HfO2(-111) (monoclinic, hydroxylated, 2.3 terminal OH nm⁻² + 2.3 bridging OH nm⁻²), surface Hf atom (bonded to 6 O, and to O of the adsorbate; 1.9 Å below the adsorbate-free surface's top heavy atom) beside the adsorbed product of the step O-Hf(NEt2)3* + H2O → O-Hf(NEt2)2(OH)* + HNEt2 (earlier: Hf(NEt2)4 binds at O-H and loses NEt2 as HNEt2), coverage 0.76 per nm² by HSE06 ΔSCF on r2SCAN+rVV10 geometries (remark: its lab check passed, but had no case like this; its calibration, in a metal, may not carry over; the product may have lower forms; less sure for a transition metal in a compound) -> Hf 4f7/2 XPS peak position on a binding-energy scale zeroed at the adsorbate-free surface's vacuum level and calibrated with one measured line 21.31 eV
an isolated pair of neutral K and Cu atoms, lowest electronic state found, head-on collision, by centre-of-mass energy by scalar-relativistic LDA (remark: not checked against measurements) -> minimum approach distance at an energy of 1000 eV 0.507 Å, minimum approach distance at an energy of 3000 eV 0.3379 Å
CaF2 (calcium fluoride) (No. 225), brittle cleavage parallel to the (111) crystallographic plane, fluorite-type structure, cut between atomic planes 1.57 Å apart, with F outermost on both sides by r²SCAN -> cohesive stress at a rigid separation of 1.05 Å 4.56 GPa, cohesive stress at a rigid separation of 1.4 Å 2.66 GPa, cohesive stress at a rigid separation of 1.9 Å 1.17 GPa, cohesive stress at a rigid separation of 2.6 Å 0.39 GPa, cohesive stress at a rigid separation of 3.6 Å 0.15 GPa
Ni2Al3 intermetallic (No. 164), V_Ni-V_Al divacancy by RPBE (remark: the same calculation in r2SCAN missed its lab check on diffusion in compounds; a lower path may exist) -> basal-plane migration energy 1.33 eV, activation enthalpy of diffusion perpendicular to c, ΔH_f + ΔH_m, at stoichiometry and 300 °C 4.10 eV, basal-plane migration barrier relative to the lowest metastable state on the path 0.99 eV, c-axis migration barrier 1.35 eV, c-axis diffusion activation energy Q, E_f + E_m, stoichiometric composition at 300 °C 4.12 eV
amorphous indium gallium zinc oxide with an atomic ratio of In:Ga:Zn = 2:1:1, O atom (bonded to 3 In and 1 Ga; 2.75 Å from the defect) at an O vacancy holding one H (charge +1; as H on metal; the missing O was bonded to 1 In and 2 Ga; nearest metals Ga at 1.8 Å, In at 2.0 Å, Ga at 2.7 Å, Zn at 3.2 Å and In at 3.3 Å) by r²SCAN (remark: such values missed their lab check; a learned potential made the glass) -> ¹⁷O quadrupolar coupling constant C_Q -1.80 MHz, EFG asymmetry parameter η 0.61
Si-site-doped SiGe (F-43m) with 7.3×10²⁰ Ga atoms per cm³ (3.12% of that sublattice), ordered alloy, periodic array of neutral dopants, at the undoped r2SCAN lattice, no spin-orbit coupling by r²SCAN (remark: not checked against measurements) -> zone-folding-corrected Fermi velocity ratio v_F(doped)/v_F(undoped band) 1, Fermi-surface spectral weight of the unfolded band 92 %, Ga contribution to the band at the Fermi level 4.3 %, fraction of the band on the replaced host atom prior to doping, at the Fermi surface 1.3 %
interstitial H near the interface of SiO2 on Si(111), 2.5 Å into the Si from interface 2, bonded to 2 Si at charge +1, bonded to 1 Si at charge -1 by HSE06 (remark: one site in one model; this method missed its lab check; includes rebonding) -> ΔQ (+1/-1) 5.1 amu^½ Å
adsorbed 1,5-COD layer on Ru(0001), 1.59 nm² cell, cod: 1,5-cyclooctadiene by r2SCAN+rVV10//rev-vdW-DF2 (remark: not checked against measurements) -> mean adsorption energy per adsorbate at 0.6 per nm² (negative values mean binding) -2.91 eV, mean adsorption energy per adsorbate at 1.3 per nm² (negative values mean binding) -2.75 eV, mean adsorption energy per adsorbate at 1.9 per nm² (negative values mean binding) -2.63 eV, mean adsorption energy per adsorbate at 3.1 per nm² (negative values mean binding) -1.99 eV
amorphous TiO2 surface with an OH density of 4.1 nm⁻², reaction MoCp2H2 → MoH(C5H5)2* + H* (MoCp2H2 = bis(cyclopentadienyl)dihydridomolybdenum), 1.46 nm² cell, gas at 10 Pa by transition-state theory on r2SCAN+rVV10 (remark: this method missed its lab check on sticking probabilities; one patch of a glass that a learned potential made; with estimated vibrations) -> log10(A / s⁻¹) for the reaction from the adsorbed state at 250 °C 13.7, base-10 logarithm of the unimolecular rate constant from the adsorbed state in s⁻¹ at 250 °C -3.8
EtCp adlayer on Al/Co-terminated CoAl(110), 0.91 nm² cell by rev-vdW-DF2 (remark: not checked against measurements) -> ΔE_f per adsorbate at 1.1 nm^-2 vs. CH4(g) and H2(g), mean 5.60 eV, ΔE_f per adsorbate at 2.2 nm^-2 vs. CH4(g) and H2(g), mean 5.60 eV, ΔE_f per adsorbate at 4.4 nm^-2 vs. CH4(g) and H2(g), mean 6.17 eV
bare Ir(111), C atom (bonded to O and 2 C, and to Ir of the surface; C-O 1.39 Å, C-C 1.49 to 1.53 Å, C-surface Ir 2.15 Å) of intact adsorbed hexafluoroacetylacetone (enol), coverage 0.98 per nm² by RPBE ΔSCF on r2SCAN+rVV10 geometries (remark: not checked against measurements) -> core-level C 1s binding-energy shift (relative to C bonded to O and 2 C in gaseous Hhfac, 1.23, 1.43 and 1.54 Å from its heavy neighbours, after adding the adsorbate-free surface's work function) -3.37 eV
Ce-doped tetragonal ZrO2 (P42/nmc) with 3.12% of the cation sites substituted, stress-free, one quasi-random Zr31CeO64 cell by r2SCAN+rVV10 -> average Bader charge per Ce atom 2.42 e, average Bader charge per Zr atom 2.70 e, average Bader charge per O atom -1.34 e
β-gallium oxide, vacancy–nitrogen defect pair (V_O–N_O), charge +2, spin 1/2, on the O site with 4 Ga at a mean 2.01 Å and the O site with 3 Ga at a mean 1.87 Å, about C1 symmetry, nucleus: Ga with 3 O at 1.84 to 1.87 Å and 1 N at 1.89 Å, 1.89 Å from the atom with the most spin by DD-PBE0 on HSE06 geometries (remark: the isotropic part lacks core polarization) -> ⁶⁹Ga isotropic hyperfine coupling -122 MHz, b(⁶⁹Ga) (axial hf term, A∥ = a + 2b) 3.04 MHz
bare TiN(100), bis(ethylcyclopentadienyl)ruthenium adsorbed on a full inhibitor layer of trimethoxy(phenyl)silane (bound by SiPh(OMe)3 → SiC8H11O2* + CH3O*; 1.1 per nm²), 1.78 nm² cell, gas at 10 Pa by transition-state theory on rev-vdW-DF2//r2SCAN+rVV10 (remark: not checked against measurements; with estimated vibrations) -> log10(θ) at adsorption-desorption equilibrium for the intact molecule, 250 °C, reactions ignored -7.3
amorphous indium gallium zinc oxide with an atomic ratio of In:Ga:Zn = 5:1:6, Zn atom (neighbours O at 1.95, 1.96 and 2.06 Å; H at 1.69 Å; nearest metal Zn at 2.74 Å; 1.69 Å from the defect) at an O vacancy holding one H (charge +1; as H on metal; the missing O was bonded to 2 In and 2 Zn; nearest metals Zn at 2.2 Å, In at 2.2 Å, Zn at 2.6 Å, Zn at 2.6 Å and In at 2.7 Å) by r2SCAN ΔSCF (remark: not checked against measurements; a learned potential made the glass; without the cell's charged background, about 0.2 eV higher per unit of positive charge) -> ΔBE(Zn 2p) relative to the Zn mean in the defect-free film 0.31 eV
the reaction cyclo[CH(SiH2)CHCHCHCH]* → cyclo[CH(SiH)CHCHCHCH]* + H* on Si-terminated Mo3Si(110) by rev-vdW-DF2 -> breaking Si-H bond distance at the TS 2.29 Å, ν_imag of the transition state (magnitude, slab frozen) 441 cm^-1, net adsorbate charge at the transition state from Bader analysis -0.31 e, change in forward activation energy on including zero-point energy -0.04 eV
amorphous Si3N4 with 4.3×10¹⁴ cm⁻² NH2 and 4.3×10¹⁴ cm⁻² NH, reaction N-H* + Si3H8 → N-SiH2(SiH3)* + SiH4, 1.16 nm² cell by r2SCAN+rVV10 (remark: not checked against measurements; its edge-sharing tetrahedra may be unusually reactive; one patch of a glass that a learned potential made; other bonds change too; the slab has a lower form) -> energy of the adsorbed products relative to the separated reactants -1.04 eV, reaction energy from the separated reactants to the separated products -0.73 eV, energy cost of desorbing the volatile by-product 0.31 eV
aqueous-phase ligand substitution [Cd(H2O)7]²⁺ + Cl⁻ → [CdCl(H2O)5]⁺ + 2 H2O by PBE0-D3(BJ)/SMD//B3LYP-D4 with no outer waters (remark: the same calculation in ωB97M-V/SMD missed its lab check; the method's mean absolute error on like measurements is 8.8 log units) -> log10 of the association constant at 25 °C 12.4
CH2CO* on the Ni-terminated δ-Ni2Si(100) surface (axes b < a < c) by rev-vdW-DF2 -> d(C_ads–Ni_surf), shortest 1.88 Å, d(O_ads–Ni_surf), shortest 2.04 Å, adsorbate C–H bond length 1.09 Å, intramolecular C–C bond length of the adsorbed species 1.39 Å, adsorbate C–O bond length 1.22 Å
amorphous indium gallium zinc oxide with an atomic ratio of In:Ga:Zn = 1:1:4, O atom (bonded to 1 Ga and 3 Zn; 3.17 Å from the defect) at an O vacancy holding one H (charge -1; as H on metal; the missing O was bonded to 4 Zn; nearest metals Zn at 1.9 Å, Zn at 2.1 Å, Zn at 2.1 Å, Zn at 2.8 Å and Zn at 3.0 Å) by r²SCAN (remark: not checked against measurements; a learned potential made the glass; it may ionize in a larger cell; metals trap two of the electrons, and in HSE06 such forms are almost never as stable as charge +1; without the cell's charged background, about 0.2 eV higher per unit of positive charge; with the core hole its sign may differ) -> initial-state O 1s core-level binding energy shift relative to the O average in the defect-free film -0.01 eV, initial-state O 1s core-level binding energy shift relative to the same atom in the defect-free structure 0.11 eV
gaseous CCl, name: chloromethylidyne radical by r2SCAN-D4//ωB97X-D3(BJ) (remark: not checked against measurements) -> ionization energy without geometry relaxation 9.27 eV, electron affinity (vertical) 1.04 eV, E(neutral) − E(anion) at the anion's equilibrium geometry 1.71 eV
bixbyite In2O3 (Ia-3), Ag on In's site, on the 24d site with 6 O neighbours at a mean 2.19 Å, with the pure elements as reservoirs by rev-vdW-DF2 with HSE06 band edges (remark: not checked against measurements) -> formation energy (E_F = E_g/2) 4.58 eV, q minimizing the formation energy E_f(q) at E_F = E_g/2 above the VBM 1 e
gas-phase reaction Rh(acac)(C2H4)2 + H2 → RhH(C2H4)2 + Hacac, acac: acetylacetonato by ωB97M-V//PBE0-D3(BJ) (remark: not checked against measurements) -> heat of reaction at 298 K (ΔH, negative if exothermic) 130.5 kJ/mol, reaction Gibbs free energy at 298 K and 1 bar 102 kJ/mol, reaction Gibbs free energy at 500 K and 1 bar 82 kJ/mol, reaction Gibbs free energy at 700 K and 1 bar 64 kJ/mol
W(110) (clean surface), bis(cyclopentadienyl)dimethylhafnium adsorbed on a full inhibitor layer of ethanol (bound by EtOH → C2H5O* + ½ H2; 6.7 per nm²), less one molecule per cell,, 1.48 nm² cell by r2SCAN+rVV10 (remark: not checked against measurements; the reference layer relaxed to a lower form) -> energy of molecular adsorption, with negative values meaning bound -0.70 eV
GaN(0001), with OH on three in four of the top Ga atoms and H2O on the rest, reaction O-H* + HfCl4 → O-HfCl3* + HCl (first ligand exchange), 1.05 nm² cell by ωB97M-V//r2SCAN+rVV10 (remark: r2SCAN+rVV10 missed its lab check on barriers; other bonds change too; the polar slab has an unscreened field) -> energy barrier measured from the adsorbed state 1.38 eV, ΔE‡ measured from the infinitely separated reactants -1.01 eV, ΔE‡_rev (adsorbed products) 0.89 eV
Rh(111) with 1.0×10¹⁴ Cl/cm² on its terrace, etch step *RhCl + *Cl → RhCl2(g) (the Rh is an adatom, and takes Cl from the terrace), 0.99 nm² cell by r2SCAN+rVV10 (remark: not checked against measurements; a higher saddle may lie on the way; r2SCAN+rVV10's magnetism here may be an artefact) -> E_a 0.10 eV, barrier for the reverse step, starting from the adsorbed products 0.30 eV
W at the Rh(111)/TiN(111) coincidence interface with N-terminated TiN, one solute atom per 1.00 nm², matched at 16:13 surface cells, rotated by 13.9°, TiN strained by -0.4% and -0.4% by PBEsol (remark: the same calculation in r2SCAN missed its lab check; an idealized interface, with no sites tried inside the TiN) -> free-surface minus interface segregation energy per solute atom (Rice-Wang, negative = embrittling), with the solute on the Rh fracture surface 0.04 eV
S at the coincidence interface of Mo(110) with Ru(0001), most stable site, one solute atom per 1.05 nm², matched at 15:16 surface cells, rotated by 24.7°, Ru strained by 3% and 0.9% by r²SCAN (remark: an idealized interface, with no sites tried inside the Ru) -> shortest S-Ru distance from the solute 2.47 Å, shortest S-Mo distance from the solute 2.47 Å, Bader charge on the S solute atom -1.04 e, Voronoi atomic volume of segregated S 14.9 Å^3
w-Al0.83Sc0.17N:Ga with Ga at 33.3% of cation sites, stress-free, one quasi-random Al24Ga16Sc8N48 cell, single domain by LDA (remark: the same calculation in r2SCAN+rVV10 missed its lab check) -> piezoelectric coefficient d33 8.7 pm/V, piezoelectric coefficient d31 -3.6 pm/V, piezoelectric coefficient d15 -3.6 pm/V, d33,f of a substrate-clamped film along the c axis 5.63 pm/V
the reaction CH3NH* → CH2NH* + H* on Si-terminated NbSi2(10-12) by RPBE//rev-vdW-DF2 (remark: not checked against measurements) -> ΔE_rxn (species adsorbed separately) 0.64 eV
RuAl(110) (clean surface), C atom (in C12H13Ru; bonded to H, 2 C and Ru, and to Ru of the surface) of reacted (benzene)(1,3-cyclohexadiene)ruthenium (split into C12H13Ru (on Al and Ru) and H (on Ru)), coverage 1.00 per nm² by r2SCAN ΔSCF on r2SCAN+rVV10 geometries (remark: its lab check passed, but had no case like this; other products may be lower) -> C 1s core-electron binding energy (CEBE) from E_F on a scale anchored to one measured line 284.66 eV
substitutional N at the O site in a-InGaZnO with In:Ga:Zn = 1:3:2, at an O site originally bonded to Ga at 1.89 Å, Zn at 1.99 Å, Zn at 1.99 Å, Zn at 2.00 Å, Fermi level at the conduction band minimum, against ½N2 and ½O2 by HISS (remark: a learned potential made the glass; not checked against measurements, and a related check on crystals missed; a single hole may be bound too weakly; one site in one model) -> defect formation energy E^f[X^q] for q = 0 5.24 eV